Computed values

Within r²SCAN, Vac$_{Y}^{0}$ in monoclinic LaY$_{3}$O$_{6}$ (C2) (Y-rich chemical potential, lattice site 4c, frac. coords. [0.25, 0.03, 0.53]) is found to have an energy of formation of 13.0 eV.

Within r²SCAN, Vac$_{Y}^{0}$ in tetragonal Y$_{3}$C$_{4}$ (P4/mnc) (Wyckoff position 16i (0.1, 0.71, 0.15), Y-rich limit) is found to have an energy of formation of 3.7 eV.

Within r²SCAN, Vac$_{In}^{0}$ in Cu3Au-type Pt$_{3}$In (μ_In at the In-rich limit) is found to have an energy of formation of 3.0 eV.

A neutral Ag vacancy in AgPdF6 (P-1) (site 1a at 0 0 0, Ag-rich) was studied in r²SCAN, where its energy of formation equals 4.5 eV.

Vac$_{In}^{0}$ in rhombohedral InGa$_{4}$Sb$_{5}$ (R3m) (μ_In at the In-rich limit) was studied in r2SCAN+rVV10, where its energy of formation equals 1.2 eV.

Neutral V_B in CuB2S4O16 (P-1) (B-rich limit) was studied in r²SCAN, where its energy of formation equals 9.5 eV.

Within r²SCAN, Vac$_{Mn}^{0}$ in L21 Co$_{2}$MnGa (μ_Mn at the Mn-rich limit) (remark: ends as Co on Mn's site beside a vacancy of Co) is found to have an energy of formation of 1.1 eV.

Vac$_{Ta}^{0}$ in tetragonal ScGeTaO$_{6}$ (P4$_{2}$nm) (μ_Ta at the Ta-rich limit) was studied in r²SCAN, where its energy of formation equals 16.4 eV.

Vac$_{Mn}^{0}$ in beta-MnTe$_{2}$O$_{5}$ (μ_Mn at the Mn-rich limit) was studied in r2SCAN+U, where its energy of formation equals 4.7 eV.

Within r2SCAN+U, Va$_{V}^{0}$ in orthorhombic VWO$_{4}$ (Cmmm) (μ_V at the V-rich limit) is found to have an energy of formation of 4.7 eV.

Within r2SCAN+rVV10, a neutral Ti vacancy in TiSe3 (P21/m) (Ti-rich) (remark: ends as Se on Ti's site beside a vacancy of Se) is found to have an energy of formation of 5.2 eV.

Within r²SCAN, Vac$_{N}^{0}$ in cubic Ga$_{4}$As$_{3}$N (P$\bar{4}$3m) (μ_N at the N-rich limit) is found to have an energy of formation of 1.9 eV.